Calculated properties

## Pt2CuAl (P4/mmm), Sn substituting for Pt, 1 in 16
DFT (r2SCAN) results
a: 3.950 angstrom
c: 3.590 angstrom
avg. dopant–NN distance (12 neighbors): 2.769 angstrom
volume change per atom: 1.855 %

## PtAg3 (Pm-3m), Ni substituting for Ag, 1 in 24
DFT (r2SCAN) results
a: 4.038 angstrom
avg. dopant–NN distance (12 neighbors): 2.808 angstrom
volume change per atom: -1.031 %

## In2NiTe4 (No. 82)
DFT (r2SCAN) results
a: 6.039 angstrom
c: 12.32 angstrom

## Al3Ga2PdMg3 (No. 189)
DFT (r2SCAN) results
a: 6.825 angstrom
c: 3.939 angstrom
density: 4.177 g/cm³
average nearest-neighbor distance: 2.645 angstrom
minimum atomic pair distance r_min: 2.585 angstrom